{"compound": "Cu1 Ga2 Pd1", "space_group": "P4/mmm, No. 123", "method": "HSE03", "V/N [Å3/atom]": 14.2}
{"compound": "Au1 F6 I1", "space_group": "Immm, No. 71", "method": "optB88-vdW", "V/N [Å3/atom]": 22.2}